{"compound": "amorphous In2O3", "system": "In atom (bonded to 4 O; to 5 O without the defect; 2.62 Å from the defect) at an O vacancy (charge +2; the missing O was bonded to 3 In; nearest metals In at 2.4 Å, In at 2.6 Å, In at 2.8 Å, In at 3.8 Å and In at 3.9 Å)", "method": "r2SCAN", "remark": "not checked against measurements; a learned potential made the glass; without the cell's charged background, about 0.2 eV higher per unit of positive charge; with the core hole its sign may differ", "initial-state chemical shift of the In 1s binding energy from its mean in the defect-free film [eV]": 0.53, "initial-state contribution to the In 1s binding energy shift, referenced to the same atom with no defect present [eV]": 0.43}
{"compound": "β-Si3N4", "system": "Ge-C pair (Ge_Si–C_Si), C1 geometry, q = -1", "method": "PBEsol at r2SCAN's lattice", "remark": "the defect has a further local mode, which wasn't calculated", "mean separation of the defect's carbon atom from 3 neighbouring nitrogen atoms [Å]": 1.432}
{"compound": "clean CaO(100)", "system": "top Ca atom (originally bonded to 5 O) carrying 2 acac (the surface has 2 H on its O atoms), 1.37 nm² slab cell", "method": "r2SCAN+rVV10", "Ca Bader charge [e]": 1.60, "total ligand charge by Bader partitioning [e]": -1.77, "outward movement of the Ca atom [Å]": 0.60, "shortest bond length between the Ca atom and the surface [Å]": 2.29, "number of surface atoms still bonded to the Ca atom": 4}
{"compound": "atomic K incorporated interstitially in a-C:H ([H] = 36 at.%)", "system": "q = +1 e, averaged over the simulation cells", "method": "r2SCAN", "remark": "the glass is a bond-switching model", "Bader atomic charge of K at the TS of the hop [e]": 0.83, "transition-state total magnetic moment for migration [μ_B]": 0, "nearest-neighbour distance of K at the migration saddle point [Å]": 2.19, "transition-state strain energy of the glass matrix for migration [eV]": 0.44}
{"compound": "InGaZnO4", "space_group": "P2/m", "system": "Zn on Ga's site next to a vacancy of O, Ga and Zn ordered in rows, charge +1, on the O site with 2 Ga at 1.88 to 2.15 Å and 2 Zn at 1.97 Å, atom: Zn with 4 O at 1.94 to 2.08 Å, part of the defect", "method": "HSE06 ΔSCF on r2SCAN geometries", "remark": "such values missed their lab check, which had only other elements", "change in zinc 2p binding energy from its perfect-crystal value [eV]": 0.83}
{"compound": "non-crystalline Ga-Zn oxide of metal composition Ga:Zn = 1:2", "system": "O atom (bonded to 1 Ga and 3 Zn at 1.92 to 2.39 Å), pristine, quenched model 1", "method": "r2SCAN with semicore states", "remark": "such values missed their lab check; a learned potential made the glass", "¹⁷O quadrupolar coupling constant C_Q [MHz]": -3.03}
{"compound": "4H-SiC(0001) with bilayer-height steps and H termination away from the reaction site", "system": "reaction GeH4(g) → GeH3* + H* (dissociative adsorption; GeH3 goes to the C atom and H to the Si atom) at an atom of a step's edge and a top atom bonded to it (bare C and bare Si), in-plane supercell area 2.62 nm²", "method": "transition-state theory on r2SCAN+rVV10", "remark": "this method missed its lab check on barriers", "log10(rate/s⁻¹) per free site from the gas at 1 Torr, 1100 °C": 3.0, "log10(rate/s⁻¹) per free site from the gas at 1 Torr, 1350 °C": 3.0, "log10(rate/s⁻¹) per free site from the gas at 1 Torr, 1600 °C": 3.1, "common logarithm of the rate constant in s⁻¹ for the adsorbed reactant to cross the barrier at 1100 °C": 10.6, "common logarithm of the rate constant in s⁻¹ for the adsorbed reactant to cross the barrier at 1350 °C": 10.8}
{"compound": "OH-terminated α-cristobalite SiO2(101) bearing 4.9 single Si–OH groups per square nanometer", "system": "surface O atom (bonded to H and Si, and to Ga of the adsorbate; donating an H bond to O; 0.1 Å below the adsorbate-free surface's top heavy atom) beside the adsorbed product of the step Ga-O-H* + Hf(NMe2)4 → Ga-O-Hf(NMe2)3* + HNMe2 (earlier: GaMe3 binds at O-H and loses Me as CH4, then H2O replaces the grafted group's Me with OH, releasing CH4 (twice)), 0.61 nm⁻² coverage", "method": "r2SCAN+rVV10", "remark": "the product may have lower forms", "O–H bond length [Å]": 0.98, "O–Si bond length [Å]": 1.68, "bond length between surface O and adsorbate Ga [Å]": 2.03, "H-to-acceptor separation in the H bond donated to oxygen [Å]": 2.08}
{"compound": "reaction Co(acac)* → Co(CH3C(O)CHC(CH2)O)* + H* on Si-terminated CoSi2(111)", "system": "acac: acetylacetonate", "method": "optB88-vdW//rev-vdW-DF2", "remark": "the same calculation in rev-vdW-DF2 missed its lab check", "energy barrier for the surface reaction from the adsorbed initial state [eV]": 1.09}
{"compound": "monoclinic HfO2(001) (aminated, bridging NH2: 3.8 nm⁻², bridging OH: 3.8 nm⁻²)", "system": "(dimethylamino)trimethylsilane adsorbed, 1.06 nm² slab cell, gas phase at 10 Pa", "method": "transition-state theory on ωB97M-V//r2SCAN+rVV10", "remark": "not checked against measurements; the slab has a lower form", "log10 of the equilibrium fractional coverage by the intact molecule at 250 °C, ignoring reactions": -6.7}
{"compound": "gas-phase reaction HfCl4 + C6H5OH → Hf(OC6H5)Cl3 + HCl", "system": "second reactant: a molecular model of a phenolic hydroxyl; surface modeled: an oxidised carbon mask, or a resist", "method": "transition-state theory with Eckart tunneling on r2SCAN-D4//ωB97X-D3(BJ)", "remark": "not checked against measurements", "log10 of the high-pressure-limit rate constant (cm³ molecule⁻¹ s⁻¹) at 100 °C": -14.8, "log10 of the high-pressure-limit rate constant (cm³ molecule⁻¹ s⁻¹) at 200 °C": -14.7, "log10 of the high-pressure-limit rate constant (cm³ molecule⁻¹ s⁻¹) at 300 °C": -14.6, "log10 of the high-pressure-limit rate constant (cm³ molecule⁻¹ s⁻¹) at 400 °C": -14.5}
{"compound": "amorphous In-Ga oxide (In:Ga = 1:1)", "system": "Ga atom (bonded to 4 O; 2.78 Å from the defect) at interstitial H (charge +1; as a hydroxyl; nearest metals In at 2.6 Å, In at 2.7 Å, Ga at 2.8 Å, In at 2.8 Å and Ga at 2.9 Å)", "method": "r2SCAN", "remark": "such values missed their lab check; a learned potential made the glass", "C_Q (e²qQ/h) of ⁷¹Ga [MHz]": -13.5, "electric field gradient asymmetry parameter": 0.60}
{"compound": "substitutional F at the O site in a-InGaZnO with In:Ga:Zn = 3:1:1", "system": "parent site O, CN = 3: Zn 1.92 Å, In 2.06 Å, In 2.08 Å, Fermi level: CBM, references: ½F2, ½O2", "method": "HSE06", "remark": "a learned potential made the glass; not checked against measurements; one site in one model; the ion has left its site, so it's more like an interstitial near a neutral vacancy", "defect formation energy E^f[X^q] for q = -1 [eV]": -0.24}
{"compound": "initially clean Si(100)-p(2×2) with buckled dimers after adsorption of 8.5 Br atoms per nm²", "system": "reaction HBr(g) → Br(surface) + 1/2 H2(g), 1.18 nm² slab cell", "method": "RPBE//r2SCAN+rVV10", "remark": "r2SCAN+rVV10 missed its lab check on metals; a rebuilt layer, which a real surface needn't reach", "cumulative average reaction energy up to this coverage, starting from zero [eV]": -0.99}
{"compound": "single Cu adatom atop a coherently strained Ni monolayer on Cu(100)", "method": "RPBE", "remark": "not checked against measurements; the added element's arrangement is assumed", "adatom migration barrier for hopping in the most favorable direction [eV]": 0.582, "barrier for replacement of a surface-layer atom by the adatom (exchange process) [eV]": 0.380}
{"compound": "gaseous AsS2", "system": "name: arsenic disulfide", "method": "ωB97M-V//ωB97X-D3(BJ)", "remark": "spin-contaminated", "E(cation//rearranged cation) − E(cation//neutral) [eV]": -1.58}